HSE run on orthorhombic ThSeF2 (space group Pmmn, No. 59), in the ThSF2 lattice finished: lowest Γ-point phonon frequency excluding acoustic modes (imaginary reported as negative) = 80.10 cm^-1